According to rev-vdW-DF2, the sublimation Ga2(C7H16NO2)2(Me)4(s) → Ga2(C7H16NO2)2(Me)4(g) (C7H16NO2 has SMILES COCCNCC(C)(C)[O-]) (P-1 molecular solid, 2 f.u. in each primitive cell, hypothetical packing borrowed from the analogous aluminum compound) (remark: this method missed its lab check on differences between like compounds; this functional's sublimation energies depend on the pseudopotentials) has a ΔE_sub (static, no vibrations) of 149.0 kJ/mol, an enthalpy of sublimation at 298 K, estimated as the static sublimation energy minus 2RT of 144.1 kJ/mol, a negative of the intermolecular lattice energy of 157.0 kJ/mol and a molecular relaxation energy (gas-phase minimum minus isolated molecule at its crystal geometry) of -8.0 kJ/mol.
At the DFT (r2SCAN) level, InAlP2:C (P-4m2, [C] = 3.4×10²⁰ cm⁻³, 3.12% of In sites) (ordered-alloy crystal, periodically repeated neutral dopant, fixed undoped r2SCAN cell, mirror-only (m) site, no spin–orbit coupling) (remark: not checked against measurements; another form is close in energy, and other methods may prefer it; one dopant per cell can't show mixed charge states) shows a number of free carriers per dopant atom in the host bands of 0.00.
According to DFT (r2SCAN), an O atom (bonded to 4 Zn; 2.94 Å from the defect) at an O vacancy (charge +2; the missing O was bonded to 1 Ga and 2 Zn; nearest metals Zn at 2.3 Å, Zn at 2.6 Å, Ga at 2.9 Å, Zn at 3.1 Å and Zn at 3.1 Å) in amorphous gallium zinc oxide with an atomic Ga:Zn ratio of 1:2 (remark: not checked against measurements; a learned potential made the glass; without the cell's charged background, about 0.2 eV higher per unit of positive charge; with the core hole its sign may differ) has a ΔE_B(O 1s, initial state) with respect to the pristine-film O average of 0.08 eV and an O 1s binding energy shift in the initial-state approximation, relative to the same atom without the defect of 0.15 eV.
At the r2SCAN+rVV10 level, the ligand transfer F* + TiCl4 → Cl* + TiFCl3, which hands Cl to a top Sc atom (originally bonded to 5 F; already with 1 Cl in place of as many F) on ScF3(100) surface at its five-coordinated site (1.62 nm² slab cell) (remark: other bonds change too) shows a zero-point energy correction to the reaction energy, from separated reactants to separated products of 0.01 eV.
At the LAK on r2SCAN geometries level, Zn2SnO4 (P4122) with Al on 6.25% of the Zn sites (1.5×10²¹ cm⁻³) (periodic array of neutral dopants, site beside 6 O, at the undoped r2SCAN lattice, site symmetry 2, no spin-orbit coupling) (remark: not checked against measurements) shows a number of free electrons per dopant atom of 1.
At the r2SCAN+rVV10 level, a C atom (in C9H24HfN3; bonded to 3 H and C; one of 3 alike) of the adsorbed product of the step O-H* + Hf(NEtMe)4 → O-Hf(NEtMe)3* + HNEtMe on chlorinated (0001) surface of α-Al2O3 carrying 5.1 terminal (singly bonded) Cl and 5.1 bridging OH per nm² (surface concentration Γ = 0.73 nm⁻²) (remark: the product may have lower forms) shows a bond distance R(C–H) of 1.09 Å, a C-C bond distance of 1.52 Å and a z − z(top heavy atom of the adsorbate-free surface) of 1.1 Å.
At the DFT (r2SCAN) level, an O atom (bonded to 1 In and 2 Zn at 1.90 to 2.08 Å) in amorphous indium gallium zinc oxide with an atomic ratio of In:Ga:Zn = 2:1:3 (defect-free quenched configuration #6) (remark: such values missed their lab check; a learned potential made the glass; the sign means little, as η is near 1) shows a C_Q (e²qQ/h) of ¹⁷O of 3.15 MHz and an electric field gradient asymmetry parameter of 0.92.
According to DFT (PBEsol), the band of the O-H stretch of OH bonded to three La (the lower in wavenumber of 2 such; one mode per cell) at the reacting site before the step O-H* + O-HfCl3* → (O)2HfCl2* + HCl (earlier: HfCl4 binds at O-H and loses Cl as HCl) on hydroxylated hexagonal La2O3(0001) surface with 10.0 OH/nm² (1.2 nm² per periodic cell) (remark: such values missed their lab check in r2SCAN+rVV10; one of several forms of this termination) has a vibrational frequency in the harmonic approximation of 3665 cm-1.